r2SCAN gives tetragonal ZnAg₉Mg₂ (space group P4/mmm) an average volume per atom of 17 Å3/atom.